{"formula": "LaFe3O6", "sg": "Iba2", "case": "(101) face", "xc": "r²SCAN", "γ_surf [J/m²]": 0.78}
{"formula": "Sc3ZrO5N", "sg": "I2_12_12_1", "xc": "r²SCAN+rVV10", "shear elastic modulus [GPa]": 88, "Young modulus [GPa]": 229}
{"formula": "LiSrCuO2", "sg": "P-1", "xc": "r²SCAN", "average volume per atom [Å³ per atom]": 13.6}
{"formula": "Li2V3O5", "sg": "P4_2/m", "xc": "r²SCAN+U", "net magnetic moment μ [μB/atom]": 0.00}
{"formula": "Mn2F5", "sg": "P-1", "xc": "r²SCAN+U", "average volume per atom [Å³ per atom]": 13.3}
{"formula": "SiP2N4S", "sg": "P-1", "xc": "r²SCAN+rVV10", "calculated density [g/cc]": 2.68, "E_hull (compound itself excluded from the hull) [meV/atom]": 34, "cohesive energy of the solid [eV per atom]": 4.91}
{"formula": "YFeCo4", "sg": "F-43m", "xc": "revTPSS", "largest atomic magnetic moment [μB]": 3.03, "saturation magnetisation μ_0M_s [T]": 1.28, "absolute spin polarisation at the Fermi level [%]": 75, "ferromagnetic stabilization energy relative to the lowest competing magnetic order [meV per magnetic atom]": 89}
{"formula": "SnAs4", "sg": "I41/a", "xc": "r²SCAN", "E_form [eV per atom]": 0.23}
{"formula": "Mg3RuO5", "sg": "Cc", "xc": "r²SCAN", "average volume per atom [Å³ per atom]": 10.2}
{"formula": "ZrSbAs", "sg": "C2/m", "xc": "r²SCAN+rVV10", "average volume per atom [Å³ per atom]": 22.2}
{"formula": "Co3AlO6", "sg": "R3", "xc": "r²SCAN", "E_form [eV per atom]": -1.80}
{"formula": "MnFeB", "sg": "C2/c", "xc": "r²SCAN", "angle away from parallel or antiparallel alignment for the spiral's nearest rotating spins [°]": 35}
{"formula": "ZnGaAsS", "sg": "R3m", "case": "(11-20) face", "xc": "r²SCAN", "E_vac − E_VBM [eV]": 5.53}
{"formula": "MgAl2Se4", "sg": "R-3m", "xc": "AFQMC on cohesion (against r²SCAN+rVV10)", "AFQMC correction to the cohesive energy [eV per atom]": -0.06}
{"formula": "NiCr3O6", "sg": "R-3", "xc": "r²SCAN+U", "calculated density [g/cc]": 5.35, "E_hull (compound itself excluded from the hull) [meV/atom]": 29, "electronic DOS g(EF) [per eV per atom]": 0.36}
{"formula": "NaLiHgGe", "sg": "Pnma", "xc": "r²SCAN", "average volume per atom [Å³ per atom]": 21.0}